At the PBEsol level, the polar orthorhombic Pca21 phase of HfO2 with sulfur on 6.25% of the anion sites (unstressed, Hf32O60S4 simulation cell, polarization switching of 32 f.u. along the lowest unconstrained path identified) (remark: not checked against measurements) shows an energy barrier to polarisation reversal, ΔE_b of 27.6 meV per formula unit.
According to harmonic transition-state theory on RPBE//rev-vdW-DF2, the reaction WOI3* → WI3* + O* on W(110) (remark: further bonds break past the saddle) has a log₁₀ of the forward rate constant k_f (s⁻¹) at 200 °C of 9.8, a log₁₀ of the forward rate constant k_f (s⁻¹) at 300 °C of 10.3 and a log₁₀ of the forward rate constant k_f (s⁻¹) at 400 °C of 10.7.
According to r2SCAN+rVV10, a bilayer of α-In2Se3-type Ga2Te3 (fourfold side down) on α-In2Se3-type Ga2Te3 (fourfold side up) in AcBbA CbBaC stacking (sites labeled bottom to top, uppercase for anions and lowercase for cations) (remark: not checked against measurements; a layer's own planes slip at some shifts, so it may keep its form only by symmetry) has an energy relative to AcBbA BaAcB stacking of -2.62 meV per unit cell, a vertical separation between the closest atomic planes of neighboring layers of 3.497 angstrom, an interlayer shear mode frequency in the rigid-layer approximation of 11.2 cm⁻¹ and an out-of-plane rigid-layer mode frequency of 17.8 cm⁻¹.
According to HSE06-D3(BJ)//r2SCAN+rVV10, the reaction PH3(g) → PH2* + H* (dissociative adsorption) at two bonded surface atoms (bare C and bare C) on otherwise H-terminated diamond (110) surface (1.07 nm² surface cell) (remark: not checked against measurements) has an adsorption energy before reaction, E(adsorbed) − E(separated) of -0.29 eV and a reaction energy ΔE, separated reactants → product of -2.64 eV.
At the LAK on r2SCAN geometries level, an In atom (bonded to 6 O; 4.00 Å from the defect) at an O vacancy holding one H (charge -1; as H on metal; the missing O was bonded to 1 In and 2 Zn; nearest metals Zn at 1.7 Å, Zn at 1.9 Å, In at 2.1 Å, Zn at 3.3 Å and Zn at 3.5 Å) in amorphous In-Zn oxide (In:Zn = 1:1) (remark: such values missed their lab check, which had only other elements; a learned potential made the glass; it may ionize in a larger cell; metals trap two of the electrons, and in HSE06 such forms are almost never as stable as charge +1; the sign means little, as η is near 1) shows a C_Q(¹¹⁵In) of -157 MHz.
According to LAK on r2SCAN geometries, an In atom (bonded to 5 O; 2.87 Å from the defect) at an O vacancy holding two H (charge +2; as one H on metal and a hydroxyl; the missing O was bonded to 2 In and 1 Ga; nearest metals Ga at 1.8 Å, In at 2.0 Å, In at 2.3 Å, In at 3.2 Å and In at 3.5 Å) in amorphous 10:1:1 indium-gallium-zinc oxide (remark: such values missed their lab check, which had only other elements; a learned potential made the glass) has a C_Q(¹¹⁵In) of -253 MHz.
At the r2SCAN-D4//ωB97X-D3(BJ) level, the gas-phase ligand exchange GeCl4 + In(CH3)3 → GeCl3CH3 + In(CH3)2Cl (remark: not checked against measurements) shows a Δ_rH(298 K) of -116.7 kJ mol⁻¹.
According to r2SCAN-D4/SMD//B3LYP-D4 with no outer waters, the aqueous conversion of [Mn(C2H5NO2)(OH)(H2O)4]²⁺ (octahedral, quintet, ligand bound by 1 carboxyl O, protonated at amine N) to [Mn(C2H4NO2)(H2O)4]²⁺ (octahedral, quintet, ligand bound by 1 amine N and 1 carboxyl O) (balanced by liquid water; ligand, in any protonation state: glycinate) (remark: not checked against measurements) has a standard Gibbs free energy change at 25 °C of 11.2 kJ mol⁻¹.
According to r2SCAN + Landauer transport, the Cu-decorated Σ19 (331)[1-10] symmetric tilt GB in face-centred cubic Al (interstitial dopant, areal concentration 1.15×10¹⁸ m⁻²) (remark: this method missed its lab check on pure metals' clean boundaries; may not be converged) has a change in specific resistance relative to the clean grain boundary of 0.022 fΩ m², a Sharvin-corrected specific resistance of 0.395 fΩ m², an electron reflection coefficient R (mean) of 35.2 % and a ballistic Landauer conductance per unit area of 0.8909 ×10¹⁵ S/m².
At the DD-r2SCAN + one-dimensional multiphonon theory with HSE06 coupling level, the P_N-Ga_i complex in GaN (spin magnetic moments of 1 and 0 μB in charge states +2 and +1, respectively) (remark: one charge is never the lowest (negative U); such values missed their lab check badly, and real capture can be far faster) shows a direct nonradiative multiphonon electron capture cross section at T = 300 K, initial charge state +2 of 5.3e-15 cm².
According to r2SCAN ΔSCF, an In atom (neighbours O at 2.13, 2.19, 2.20, 2.23 and 2.25 Å; H at 1.79 Å; nearest metal In at 2.93 Å; 1.79 Å from the defect) at an O vacancy holding two H (charge 0; as two H on metals; the missing O was bonded to 1 In, 2 Ga and 1 Zn; nearest metals Ga at 1.7 Å, Zn at 1.8 Å, In at 2.2 Å, Ga at 3.1 Å and In at 3.7 Å) in amorphous 2:1:1 indium-gallium-zinc oxide (remark: not checked against measurements; a learned potential made the glass) has an In 3d BE shift vs. mean In BE of the defect-free film of -0.14 eV.
According to r2SCAN, a Zn atom (bonded to 3 O; to 4 O without the defect; 2.58 Å from the defect) at an O vacancy with one H 3.5 Å away (charge -1; as H on metal; the missing O was bonded to 1 In and 3 Zn; the metals nearest to the vacant site are In at 1.6 Å, Zn at 1.9 Å, Zn at 2.6 Å, Zn at 2.6 Å and Zn at 3.0 Å) in amorphous In-Zn-O with In:Zn = 1:5 (remark: such values missed their lab check; a learned potential made the glass; metals trap two of the electrons, and in HSE06 such forms are almost never as stable as charge +1; includes a lasting rearrangement of the glass) has a C_Q(⁶⁷Zn) of 53.9 MHz and an asymmetry η_Q of the quadrupole coupling tensor of 0.23.
At the r2SCAN-D4//ωB97X-D3(BJ) level, the gas-phase ligand exchange Hf(N(CH3)2)4 + AlH(CH3)2 → HfH(N(CH3)2)3 + Al(N(CH3)2)(CH3)2 (remark: not checked against measurements) shows a Δ_rH(298 K) of -3.6 kJ mol⁻¹.
At the HSE06 ΔSCF on r2SCAN+rVV10 geometries level, a surface Y atom (bonded to 6 O, and to S of the adsorbate; 1.5 Å below the adsorbate-free surface's top heavy atom) beside reacted EtSH (split into C2H5S (on Y) and H (on O)) on hydroxylated bixbyite Y2O3(111) surface with 3.1 bridging OH groups per nm² (areal coverage of 0.52 per square nanometer) (remark: its lab check passed, but had no case like this; its calibration, in a metal, may not carry over; other products may be lower; less sure for a transition metal in a compound) shows a BE(Y 3d5/2) relative to E_vac of the surface prior to adsorption (single-line experimental calibration) of 160.67 eV.
At the rev-vdW-DF2 level, MoF5 on NH/Mo(110) at a precoverage of 10.7 NH/nm² (surface cell area 1.12 nm²) (remark: this method missed its lab check on clean surfaces; the layer rearranges into a higher form than its reference, and a lower one may exist; an adsorbed state may be short-lived; it may split as it lands) shows a surface binding energy of the adsorbate, E_b (negative if bound) of -2.58 eV and an adsorption energy difference from the bare surface (positive if weaker) of 1.42 eV.
At the r2SCAN on r2SCAN+rVV10 geometries level, a surface Zn atom (bonded to 3 O, and to Br of the adsorbate; level with the adsorbate-free surface's top heavy atom; Zn-O 1.94 to 2.08 Å, Zn-adsorbate Br 2.43 Å) beside reacted HBr (split into Br (on Zn) and H (on O)) on clean (10-10) surface of wurtzite ZnO (areal coverage of 0.75 per square nanometer) (remark: other products may be lower) shows a ground-state q_Bader(Zn) of 1.23 e and a q_Bader(Zn) with the core hole (hole charge included) of 1.77 e.